Crystal; System; Functional; Remark; Result
reaction Ru(C6H6)(chd)* + O* → Ru(C6H6)* + cyclo[CH(O)CH2CH2CHCHCH]* on Ru(0001); chd: 1,3-cyclohexadiene; rev-vdW-DF2; this method puts whole depositions too far uphill; ΔrE for separately adsorbed species -1.41 eV
Si; substitutional Pt atom, net spin 1 μB at charge +1 and 0 μB at charge 0; HISS; "the spin is unsure; such values missed their lab check"; full width at half maximum of the emission band at 0 K for hole capture at charge 0 0.13 eV